First-principles data

Crystal & Space group & System & Method & Result \\
\hline
Mn4FeGe3 & P-31m & neutral Fe-on-Ge antisite, 32-atom cell & AM05 & DOS near E$_{F}$ (about ±0.4 eV) 0.703 states/eV per atom; spin polarisation near the Fermi level -32.06 %; net spin magnetisation per cell 57 Bohr magnetons; largest single-site spin moment (m$_{max}$) 3.331 Bohr magnetons \\
Al4 As8 Ga1 In3 & Cm & - & r2SCAN meta-GGA & lattice parameter along the a axis 27.03 angstrom; b-axis lattice constant 4.121 angstrom; unit-cell edge length c 7.154 angstrom \\